Calculated properties

Formula  Space group  Functional  Result
Sc₄C₂AsS  P6̄m2, hexagonal  r²SCAN  Sc 3d orbital occupancy per atom 1.7; C 2p orbital occupancy per atom 3.5; band center ε_2p − EF of occupied C states -1.64 eV; As 4s orbital occupancy per atom 1.7; band center ε_4s − EF of occupied As states -10.56 eV; As 4p orbital occupancy per atom 3.8
HfNiPb  F-43m  r2SCAN shifted to the HSE06 gap + SOC  direct absorption coefficient at 589 nm 45 per μm; ideal solar cell efficiency for a 0.5 μm thick absorber with direct absorption only 1.8 %